Simulation summary

With HSE06, we obtain for interstitial H paired with S at the O position in monoclinic hafnium(IV) oxide (P21/c, no. 14) (O site with 3 Hf ligands, mean bond length 2.08 Å, net spin moment 1 μB when the charge is +2 and 0 μB when it is +1) (remark: it has rearranged away from the named sites; one charge is never the lowest (negative U); such energies were too low in their lab check) a vertical photoluminescence energy for electron capture at charge +2 of 2.91 eV and a vertical photoionization energy for electron emission from charge state +1 of 5.45 eV.

Calculations on Tc at the Al position in α-aluminum(III) oxide (spin state with total moment 1 μB for defect charge +3 and 2 μB for defect charge +2) with r2SCAN (remark: one charge would lose its carrier to a band; such energies were too low in their lab check) yield a vertical photoluminescence energy for electron capture at charge +3 of 6.36 eV and a vertical valence-band-to-defect transition energy, initial charge +3 of 0.79 eV.